First-principles data

CaBi$_2$O$_6$ [P$\bar{3}$1m], -0.5% biaxial strain in the (10-10) plane; r2SCAN; volume: 14.7 Å³/atom
MoCo$_3$Si$_5$ [P3m1]; r2SCAN+rVV10; energy of formation: -0.36 eV/atom
CrIrTe [Cmcm], at 4 GPa; optB86b-vdW; volume: 18.8 Å³/atom
VPtS$_3$Se [P3m1], spins alternating (0001) planes; HSE06+D3(BJ); net moment: 0.00 μB/atom
L12 Ni3Fe [Pm-3m]; r2SCAN; energy of formation: -0.13 eV/atom
scheelite-type lutetium vanadate, -0.8% biaxial strain in the (001) plane; HSE06; strain normal to the (001) plane: 0.752 %
C12H12F4CuN2 [P-1]; rVV10 (remark: doubtful: two programs disagree under rVV10); largest spin moment on one atom: 0.681 μB
selenious anhydride [Fm$\bar{3}$m]; rev-vdW-DF2 (remark: doubtful); energy relative to the P1 structure: 507.1 meV/atom
Ti2W10Al3Cu [Fmm2], +4.5% biaxial strain in the (001) plane; vdW-DF-C09; density of states within about 0.4 eV of the Fermi level: 0.803 states/eV per atom
Cu3Al2Sn [Amm2]; PBEsol; energy of formation: -0.01 eV/atom
Sc3NiZn2 [P-3m1], at 12 GPa; HSE06; theoretical band gap: 0.00 eV
TlVF$_8$ [Amm2]; HSE06; onset of strong absorption (10 per μm): 4.835 eV; reflectance at 589 nm: 6.653 %; refractive index at 589 nm: 1.695; extinction coefficient at 589 nm: 0.000; refractive index at 193 nm: 1.827; extinction coefficient at 193 nm: 0.997
Hf$_2$MnCo$_3$ [R$\bar{3}$m], -0.5% biaxial strain in the (0001) plane; OFR2; density of states within about 0.2 eV of the Fermi level: 1.117 states/eV per atom; spin polarisation near the Fermi level: -4.01 %; largest spin moment on one atom: 2.274 μB
Ti5C3P2 [R-3m]; PBEsol; volume: 11.8 Å³/atom
Mg$_3$Al$_2$O$_6$ [R3m]; HSEsol; volume: 10.2 Å³/atom
CsTiSe$_2$ [C2/c], -3% biaxial strain in the (100) plane; PET-OMat-S (machine-learned potential); energy relative to the unstrained cell: 6.422 meV/atom; mean in-plane stress, positive in tension: -0.933 GPa